Relaxed structures from a DFT study of S on P's site at the P core of the 30° Shockley partial in GaP (F-43m)

They can include metastable forms and reference structures, such as a clean host or a free molecule. Learned potentials proposed many of the starting structures, and made any amorphous part.

The defect in the dipole's cell (Ga288P287S, charge -3), relaxed in r2SCAN:
576
Lattice="20.6184 -18.908 0.9328 19.5518 18.908 -0.8187 0 0 15.4207" pbc="T T T"
P 12.011 9.028 -0.383
P 16.506 5.861 -0.21
Ga 18.74 6.655 -0.162
Ga 25.44 6.693 -0.187
P 18.736 9.02 -0.164
P 25.422 9.051 -0.18
Ga 14.254 9.807 -0.247
Ga 27.634 9.872 -0.242
P 14.288 12.178 -0.209
P 23.222 5.898 -0.147
Ga 20.967 9.817 -0.144
P 20.987 12.179 -0.101
Ga 16.532 12.96 -0.125
Ga 23.216 12.98 -0.112
P 16.596 15.323 -0.034
P 23.26 15.338 -0.031
Ga 18.839 16.126 0.002
Ga 14.588 0.33 0.055
Ga 25.83 -2.741 0.216
P 30.431 -3.444 0.378
Ga 12.512 -2.869 0.353
Ga 30.413 -5.834 0.46
P 8.087 -6.695 0.624
Ga 10.315 -5.923 0.551
P 10.295 -3.585 0.609
Ga 5.938 -2.758 0.748
Ga 32.701 -2.703 0.826
P 6.044 -0.394 0.885
Ga 3.863 0.405 0.959
P 39.619 -0.413 1.083
Ga 37.428 0.391 1.133
P 4.054 2.773 1.149
P 32.871 -0.356 1.237
Ga 6.318 3.549 1.189
P 6.374 5.92 1.279
P 10.938 2.658 1.443
Ga 8.632 6.671 1.398
Ga 33.163 3.606 1.456
P 33.2 5.953 1.503
Ga 10.894 9.851 1.52
P 30.949 2.892 1.616
P 13.141 5.858 1.601
Ga 28.757 6.746 1.627
Ga 13.163 3.478 1.651
P 26.557 5.912 1.732
Ga 15.376 6.649 1.703
P 15.38 9.02 1.694
P 28.746 9.088 1.661
Ga 11.152 0.293 1.751
P 17.705 2.734 1.797
P 24.401 2.754 1.831
Ga 19.926 3.525 1.823
Ga 26.609 3.551 1.777
P 19.875 5.886 1.775
Ga 22.1 6.677 1.78
P 22.084 9.036 1.78
Ga 17.616 9.809 1.76
Ga 24.308 9.834 1.757
P 17.643 12.174 1.804
P 24.318 12.189 1.802
Ga 19.878 12.969 1.835
P 28.891 -0.384 1.879
Ga 24.534 0.395 1.927
P 19.933 15.33 1.92
Ga 22.168 16.139 1.915
P 15.68 -0.427 2.01
P 22.328 -0.4 1.961
Ga 17.87 0.378 1.956
P 18.003 -16.148 2.131
Ga 20.228 -15.348 2.096
P 20.245 -3.547 2.104
Ga 15.799 -2.783 2.14
Ga 22.462 -2.757 2.099
P 20.294 -12.985 2.168
Ga 15.866 -12.187 2.236
Ga 22.527 -12.195 2.168
P 22.551 -9.831 2.195
Ga 18.094 -9.05 2.212
Ga 24.787 -9.045 2.227
P 18.079 -6.694 2.199
P 24.781 -6.681 2.205
Ga 20.297 -5.904 2.169
P 26.977 -3.528 2.184
Ga 29.209 -2.705 2.229
Ga 30.943 0.633 2.245
P 29.274 -9.852 2.334
P 15.874 -9.835 2.266
Ga 13.637 -5.949 2.292
Ga 27.018 -5.891 2.266
P 13.616 -3.608 2.271
Ga 11.425 -9.061 2.399
P 11.42 -6.723 2.447
P 31.537 -6.67 2.421
Ga 6.988 -5.914 2.573
Ga 33.79 -5.919 2.641
Ga 9.232 -2.776 2.601
P 7.01 -3.569 2.65
P 33.844 -3.554 2.735
Ga 36.112 -2.784 2.836
Ga 7.159 0.405 2.826
P 2.737 -0.399 2.871
P 9.299 -0.447 2.947
Ga 0.543 0.397 2.92
P 36.335 -0.424 3.046
Ga 34.145 0.359 3.139
P 7.437 2.761 3.116
P 34.244 2.749 3.338
Ga 9.736 3.48 3.311
P 9.749 5.866 3.343
Ga 11.997 6.643 3.504
Ga 32.093 6.741 3.45
P 12.013 9.033 3.474
P 14.339 2.71 3.624
Ga 29.883 3.707 3.556
P 16.516 5.876 3.648
P 29.855 6.03 3.557
Ga 14.254 9.813 3.611
Ga 27.636 9.854 3.611
P 14.284 12.186 3.649
P 27.724 2.766 3.698
Ga 16.56 3.512 3.706
P 23.223 5.896 3.706
Ga 18.746 6.664 3.696
Ga 25.441 6.694 3.665
P 18.739 9.027 3.691
P 25.419 9.048 3.674
Ga 20.969 9.82 3.711
Ga 16.529 12.964 3.735
Ga 23.216 12.981 3.743
P 12.358 -0.452 3.782
Ga 27.803 0.383 3.822
P 21.062 2.745 3.764
Ga 23.275 3.536 3.751
P 20.988 12.18 3.753
P 16.588 15.327 3.832
P 23.259 15.338 3.821
P 19 -0.406 3.894
P 25.609 -0.397 3.893
Ga 14.521 0.359 3.914
Ga 21.2 0.387 3.876
Ga 18.833 16.128 3.862
P 21.325 -16.14 4.014
Ga 23.569 -15.344 4.018
P 23.594 -3.543 4.048
Ga 19.118 -2.762 4.022
Ga 16.901 -15.354 4.076
P 16.963 -12.991 4.146
P 23.639 -12.978 4.093
Ga 19.185 -12.2 4.105
Ga 25.886 -12.198 4.14
P 19.204 -9.838 4.134
Ga 21.431 -9.049 4.121
P 21.419 -6.689 4.104
Ga 16.96 -5.912 4.129
Ga 23.646 -5.901 4.119
P 16.916 -3.559 4.071
Ga 25.82 -2.747 4.078
P 25.914 -9.826 4.163
Ga 14.764 -9.057 4.209
Ga 28.162 -9.047 4.249
P 14.752 -6.713 4.21
P 28.174 -6.663 4.216
P 30.444 -3.443 4.228
Ga 12.469 -2.774 4.174
P 12.541 -9.825 4.31
Ga 30.417 -5.835 4.312
Ga 10.312 -5.943 4.404
P 8.084 -6.711 4.479
P 10.3 -3.617 4.479
Ga 5.934 -2.753 4.604
Ga 32.735 -2.736 4.668
P 6.038 -0.392 4.741
Ga 31.008 0.629 4.726
Ga 3.861 0.405 4.811
P 39.597 -0.409 4.952
Ga 10.486 0.268 5.022
Ga 37.395 0.39 5.015
P 4.061 2.772 5.003
P 33.054 -0.414 5.083
Ga 6.332 3.541 5.058
P 6.379 5.913 5.139
P 10.842 2.653 5.252
Ga 33.182 3.61 5.287
Ga 8.641 6.651 5.272
P 30.984 2.874 5.433
P 33.207 5.956 5.351
Ga 10.893 9.852 5.376
Ga 13.117 3.415 5.5
P 13.12 5.82 5.458
Ga 28.752 6.755 5.51
P 15.374 9.009 5.548
P 28.745 9.095 5.53
Ga 26.6 3.555 5.613
P 19.879 5.886 5.631
P 26.553 5.916 5.588
Ga 15.358 6.632 5.558
Ga 22.102 6.676 5.634
P 22.084 9.035 5.635
Ga 17.612 9.802 5.616
Ga 24.307 9.831 5.613
P 29.063 -0.336 5.725
P 17.713 2.736 5.655
P 24.393 2.755 5.686
Ga 19.931 3.526 5.681
P 17.644 12.167 5.658
P 24.313 12.184 5.657
Ga 19.879 12.966 5.689
P 15.674 -0.414 5.844
P 22.306 -0.402 5.827
Ga 17.861 0.377 5.803
Ga 24.503 0.395 5.805
P 19.937 15.327 5.772
Ga 22.172 16.137 5.769
P 17.994 -16.147 5.989
Ga 20.222 -15.349 5.953
P 20.292 -12.985 6.024
Ga 22.525 -12.193 6.023
P 22.552 -9.828 6.049
Ga 20.294 -5.904 6.027
P 20.241 -3.547 5.963
P 26.998 -3.51 6.035
Ga 15.774 -2.768 5.985
Ga 22.456 -2.758 5.957
Ga 15.871 -12.185 6.09
P 15.877 -9.836 6.124
Ga 18.094 -9.047 6.068
Ga 24.788 -9.039 6.08
P 18.077 -6.693 6.057
P 24.788 -6.673 6.058
Ga 13.627 -5.913 6.137
Ga 27.027 -5.877 6.117
P 13.585 -3.574 6.097
Ga 29.237 -2.674 6.076
P 29.277 -9.865 6.196
Ga 11.424 -9.054 6.26
P 11.419 -6.717 6.309
P 31.534 -6.669 6.278
Ga 6.981 -5.916 6.426
Ga 9.211 -2.742 6.432
Ga 33.786 -5.916 6.506
P 7.003 -3.577 6.503
P 33.832 -3.55 6.613
Ga 36.096 -2.772 6.701
P 2.748 -0.401 6.725
Ga 7.214 0.341 6.683
Ga 0.558 0.398 6.77
P 9.348 -0.472 6.876
P 36.269 -0.407 6.935
P 7.432 2.72 6.985
Ga 34.061 0.42 7.055
P 34.231 2.786 7.204
Ga 9.736 3.395 7.188
P 9.755 5.816 7.22
Ga 32.092 6.724 7.302
P 12.011 9.029 7.327
Ga 29.888 3.601 7.391
P 29.871 5.956 7.403
Ga 11.99 6.637 7.354
P 14.324 2.679 7.475
P 27.704 2.78 7.543
P 16.513 5.87 7.501
Ga 18.743 6.661 7.549
Ga 25.438 6.691 7.523
P 18.738 9.025 7.547
P 25.419 9.048 7.531
Ga 14.254 9.808 7.463
Ga 27.63 9.869 7.468
P 14.289 12.179 7.501
P 12.337 -0.491 7.562
Ga 27.877 0.427 7.617
P 21.064 2.745 7.623
Ga 16.538 3.5 7.551
Ga 23.277 3.538 7.609
P 23.221 5.897 7.564
Ga 20.968 9.82 7.566
P 20.987 12.181 7.61
Ga 16.532 12.961 7.586
Ga 23.216 12.981 7.598
P 25.665 -0.386 7.721
Ga 21.184 0.386 7.738
P 16.597 15.324 7.677
P 23.259 15.339 7.68
Ga 18.841 16.127 7.714
P 18.985 -0.404 7.752
Ga 14.481 0.298 7.759
P 21.328 -16.14 7.865
Ga 16.901 -15.349 7.938
Ga 23.57 -15.343 7.868
P 23.638 -12.977 7.946
P 16.901 -3.553 7.92
P 23.601 -3.538 7.901
Ga 19.105 -2.761 7.877
Ga 25.829 -2.74 7.926
P 16.962 -12.987 8.004
Ga 19.186 -12.198 7.962
Ga 25.883 -12.193 7.99
P 19.206 -9.837 7.99
P 25.913 -9.822 8.015
Ga 21.433 -9.047 7.977
P 21.422 -6.686 7.959
Ga 16.951 -5.906 7.984
Ga 23.65 -5.898 7.973
Ga 12.487 -2.744 8.046
Ga 14.757 -9.052 8.061
Ga 28.158 -9.037 8.097
P 14.741 -6.705 8.056
P 28.17 -6.657 8.068
P 30.431 -3.445 8.088
P 12.539 -9.838 8.164
Ga 30.413 -5.834 8.169
P 8.083 -6.701 8.334
Ga 10.309 -5.921 8.261
P 10.301 -3.598 8.318
Ga 5.936 -2.757 8.459
Ga 32.701 -2.703 8.536
P 6.038 -0.393 8.598
Ga 3.86 0.404 8.673
P 39.622 -0.412 8.798
Ga 37.43 0.391 8.846
P 32.871 -0.356 8.947
P 4.052 2.774 8.858
Ga 6.317 3.549 8.894
P 6.374 5.921 8.988
Ga 8.63 6.678 9.103
P 10.932 2.671 9.177
Ga 33.163 3.606 9.167
P 33.2 5.954 9.214
Ga 10.894 9.853 9.229
P 30.949 2.893 9.327
Ga 13.156 3.485 9.343
P 13.144 5.867 9.311
Ga 28.756 6.746 9.338
Ga 11.233 0.281 9.43
P 26.556 5.912 9.442
Ga 15.378 6.655 9.411
P 15.382 9.026 9.405
P 28.746 9.088 9.371
P 17.706 2.735 9.505
P 24.4 2.754 9.541
Ga 19.924 3.526 9.534
Ga 26.608 3.55 9.487
P 19.876 5.887 9.486
Ga 22.1 6.678 9.49
P 22.085 9.038 9.491
Ga 17.618 9.812 9.471
Ga 24.309 9.836 9.467
P 17.645 12.177 9.515
P 24.319 12.191 9.512
Ga 19.88 12.971 9.546
P 28.891 -0.385 9.589
Ga 24.532 0.395 9.638
P 19.936 15.332 9.631
Ga 22.171 16.14 9.627
P 15.672 -0.418 9.704
P 22.324 -0.399 9.672
Ga 17.856 0.377 9.666
P 18.004 -16.148 9.841
Ga 20.229 -15.348 9.807
P 20.241 -3.545 9.813
Ga 15.777 -2.768 9.848
Ga 22.458 -2.756 9.809
P 20.295 -12.986 9.879
Ga 15.865 -12.184 9.947
Ga 22.528 -12.195 9.878
P 22.552 -9.831 9.905
Ga 18.092 -9.047 9.922
Ga 24.787 -9.045 9.936
P 18.076 -6.692 9.908
P 24.782 -6.681 9.915
Ga 20.294 -5.903 9.88
P 26.977 -3.529 9.893
Ga 29.209 -2.705 9.939
P 15.873 -9.832 9.978
P 29.273 -9.847 10.042
Ga 13.629 -5.926 9.998
Ga 27.018 -5.891 9.975
P 13.594 -3.592 9.953
Ga 30.943 0.634 9.955
Ga 11.424 -9.058 10.11
P 31.538 -6.668 10.131
P 11.418 -6.721 10.157
Ga 6.989 -5.91 10.28
Ga 9.239 -2.767 10.292
Ga 33.791 -5.918 10.352
P 7.015 -3.564 10.36
P 33.845 -3.553 10.446
Ga 36.112 -2.784 10.547
Ga 7.176 0.41 10.528
P 2.746 -0.398 10.591
P 9.325 -0.425 10.605
Ga 0.55 0.397 10.636
P 36.335 -0.424 10.757
Ga 34.145 0.359 10.85
P 7.436 2.769 10.824
P 34.245 2.749 11.049
Ga 9.729 3.513 11.007
P 9.744 5.89 11.055
Ga 11.996 6.649 11.209
Ga 32.093 6.742 11.161
P 12.014 9.038 11.186
P 14.338 2.716 11.324
Ga 29.883 3.707 11.266
P 29.855 6.03 11.267
Ga 14.255 9.816 11.321
Ga 27.636 9.856 11.32
P 27.724 2.766 11.408
Ga 16.559 3.514 11.41
P 16.517 5.878 11.357
P 23.223 5.896 11.417
Ga 18.747 6.666 11.406
Ga 25.441 6.695 11.376
P 18.741 9.028 11.402
P 25.42 9.05 11.384
Ga 20.97 9.822 11.422
P 14.285 12.188 11.36
Ga 16.53 12.965 11.446
P 12.362 -0.441 11.541
Ga 27.803 0.383 11.531
P 21.062 2.744 11.474
Ga 23.275 3.536 11.462
P 20.991 12.183 11.464
Ga 23.219 12.984 11.453
P 16.589 15.328 11.543
P 23.266 15.341 11.533
P 18.998 -0.406 11.604
P 25.609 -0.397 11.602
Ga 14.522 0.364 11.605
Ga 21.199 0.386 11.589
Ga 18.834 16.128 11.573
P 21.327 -16.14 11.725
Ga 23.571 -15.344 11.727
Ga 19.114 -2.762 11.732
Ga 16.901 -15.354 11.786
P 23.639 -12.978 11.803
Ga 19.186 -12.2 11.815
Ga 25.887 -12.197 11.849
P 19.205 -9.838 11.843
Ga 21.431 -9.049 11.831
P 21.419 -6.689 11.813
Ga 16.957 -5.91 11.839
Ga 23.646 -5.902 11.828
P 16.911 -3.559 11.774
P 23.594 -3.543 11.758
Ga 25.82 -2.748 11.788
P 16.963 -12.991 11.856
P 25.914 -9.825 11.873
Ga 14.761 -9.05 11.92
P 14.746 -6.704 11.917
P 28.174 -6.662 11.926
P 30.444 -3.443 11.938
Ga 12.468 -2.762 11.859
P 12.541 -9.824 12.021
Ga 28.162 -9.045 11.958
Ga 30.417 -5.835 12.022
Ga 10.311 -5.934 12.108
P 8.085 -6.708 12.188
P 10.3 -3.605 12.182
Ga 5.943 -2.75 12.312
Ga 32.735 -2.736 12.379
Ga 31.008 0.629 12.436
P 6.072 -0.388 12.46
Ga 3.885 0.404 12.527
P 39.598 -0.409 12.664
Ga 10.422 0.285 12.666
Ga 37.395 0.39 12.726
P 4.063 2.773 12.714
P 33.053 -0.414 12.793
Ga 6.331 3.545 12.764
P 10.824 2.663 12.943
P 6.379 5.916 12.851
Ga 33.182 3.61 12.997
Ga 8.638 6.663 12.983
P 30.984 2.874 13.143
P 33.207 5.955 13.061
Ga 10.893 9.854 13.087
Ga 13.101 3.414 13.185
P 13.117 5.818 13.167
Ga 28.753 6.756 13.22
P 28.745 9.096 13.24
Ga 26.601 3.556 13.324
P 19.878 5.886 13.34
P 26.553 5.917 13.298
Ga 15.357 6.629 13.266
Ga 22.102 6.677 13.344
P 15.373 9.007 13.259
P 22.085 9.036 13.345
Ga 17.611 9.8 13.326
Ga 24.309 9.833 13.323
P 29.063 -0.336 13.435
P 17.712 2.734 13.362
P 24.394 2.755 13.396
Ga 19.932 3.525 13.391
P 17.644 12.167 13.368
P 24.318 12.188 13.368
Ga 19.879 12.966 13.399
P 15.675 -0.425 13.542
P 22.309 -0.402 13.537
Ga 17.869 0.377 13.515
Ga 24.506 0.395 13.515
P 19.938 15.327 13.483
Ga 22.174 16.137 13.479
P 17.995 -16.147 13.699
Ga 20.223 -15.349 13.663
P 20.293 -12.986 13.734
Ga 22.526 -12.194 13.733
Ga 20.296 -5.905 13.736
P 20.243 -3.548 13.67
P 26.998 -3.511 13.745
Ga 15.788 -2.78 13.696
Ga 22.458 -2.758 13.667
Ga 15.871 -12.185 13.799
P 15.877 -9.835 13.832
P 22.553 -9.829 13.759
Ga 18.095 -9.049 13.778
Ga 24.789 -9.039 13.791
P 18.078 -6.694 13.764
P 24.788 -6.674 13.768
Ga 13.626 -5.918 13.849
Ga 27.027 -5.878 13.827
P 13.588 -3.567 13.794
Ga 29.237 -2.674 13.787
P 29.276 -9.857 13.909
Ga 11.425 -9.053 13.97
P 11.417 -6.712 14.015
P 31.534 -6.667 13.989
Ga 6.987 -5.911 14.134
Ga 9.221 -2.724 14.132
Ga 33.786 -5.915 14.216
P 7.013 -3.569 14.214
P 33.832 -3.549 14.323
Ga 36.095 -2.772 14.411
P 2.754 -0.401 14.433
Ga 7.25 0.345 14.412
Ga 0.561 0.398 14.479
P 9.402 -0.453 14.594
P 36.267 -0.406 14.644
P 7.431 2.726 14.695
Ga 34.059 0.42 14.765
P 34.231 2.785 14.914
Ga 9.727 3.407 14.877
P 9.755 5.821 14.93
Ga 32.092 6.723 15.012
Ga 29.889 3.601 15.101
P 29.871 5.957 15.113
Ga 11.99 6.636 15.064
P 14.306 2.674 15.182
Ga 27.878 0.427 15.327
P 21.065 2.745 15.333
P 27.704 2.78 15.253
Ga 16.541 3.491 15.26
Ga 23.279 3.539 15.319
S 12.458 -0.563 15.43
P 25.667 -0.386 15.431
Ga 21.19 0.386 15.449
P 18.991 -0.406 15.462
P 21.329 -16.14 15.576
Ga 16.901 -15.35 15.647
Ga 23.571 -15.343 15.579
P 16.91 -3.56 15.63
P 23.603 -3.538 15.611
Ga 19.115 -2.764 15.587
P 16.962 -12.988 15.713
P 23.638 -12.977 15.657
Ga 19.186 -12.199 15.672
Ga 25.883 -12.193 15.702
P 19.207 -9.838 15.7
P 25.912 -9.822 15.727
Ga 21.433 -9.048 15.687
P 21.423 -6.687 15.669
Ga 16.957 -5.915 15.694
Ga 23.651 -5.899 15.683
Ga 14.759 -9.058 15.77
Ga 28.157 -9.036 15.811
P 14.744 -6.709 15.765
P 28.169 -6.656 15.781
P 12.539 -9.838 15.873
